Task: estimate the r2SCAN meta-GGA result for Mg3Pd4Al2 (No. 164).
Answer: absorption cross section per particle volume (C_abs/V) for a small sphere immersed in water, 400 to 700 nm 34 μm²/μm³ and absorption cross section per particle volume (C_abs/V) for a small sphere immersed in water, 700 to 1350 nm 2.5 μm²/μm³

Q: What does r2SCAN + SOC give for silver antimony sulfide (AgSbS2) (No. 13)?
A: The spin-splitting energy ΔE (VB) is 0.00 meV, the spin-splitting parameter α of the valence band is 0.00 eV Å, the conduction band spin-splitting energy is 0.00 meV and the k-linear conduction-band spin-splitting coefficient is 0.00 eV Å.

Q: What does r2SCAN meta-GGA give for Sc4Pd3Sn (No. 166)?
A: The average atomic basin volume of scandium from Bader analysis is 11.4 Å3, the average atomic basin volume of palladium from Bader analysis is 26.1 Å3 and the average atomic basin volume of tin from Bader analysis is 28.3 Å3.

Q: What does r2SCAN meta-GGA give for SrMgPdGe2 (No. 119)?
A: The reflectance at a wavelength of 450 nm is 45 %, the reflectance at a wavelength of 550 nm is 42 %, the reflectance at a wavelength of 633 nm is 39 % and the reflectance at a wavelength of 650 nm is 39 %.

Task: estimate the r2SCAN meta-GGA result for CaLaNi6Pd2B2 (P6/mmm).
Answer: wavelength at the reflectance minimum 660 nm and reflectance at the local minimum of the reflection spectrum 52 %

Task: estimate the r2SCAN meta-GGA result for BaIn4Ga2 (Cmmm).
Answer: wavelength at the reflectance minimum 410 nm and reflectance at the local minimum of the reflection spectrum 69 %

Task: estimate the r2SCAN+rVV10 result for CH8CuN2O5P2 (No. 15).
Answer: on-site magnetic moment m_Cu 0.73 μB

Task: estimate the r2SCAN meta-GGA result for Nb2WMo2 (No. 63).
Answer: principal component of the electric field gradient at the tungsten site 3.63 ×10²¹ V/m² and ηQ(W) 0.09